Calculated properties

At the rev-vdW-DF2 level, a 5-layer stack of WS2 in AbA CaC AbA BcB CbC stacking (sites lettered from the bottom, anions in capitals) (remark: not checked against measurements) shows a distance between neighboring atomic planes at the interface of layers 1 and 2 from the bottom of 3.051 Å, a distance between neighboring atomic planes at the interface of layers 2 and 3 from the bottom of 3.050 Å, a distance between neighboring atomic planes at the interface of layers 3 and 4 from the bottom of 3.050 Å and a distance between neighboring atomic planes at the interface of layers 4 and 5 from the bottom of 3.056 Å.
At the r2SCAN+rVV10 level, a 4-layer stack of MoS2 in AbA BaB AbA BaB stacking (sites lettered from the bottom, anions in capitals) shows a distance between neighboring atomic planes at the interface of layers 1 and 2 from the bottom of 3.116 Å, a distance between neighboring atomic planes at the interface of layers 2 and 3 from the bottom of 3.109 Å and a distance between neighboring atomic planes at the interface of layers 3 and 4 from the bottom of 3.116 Å.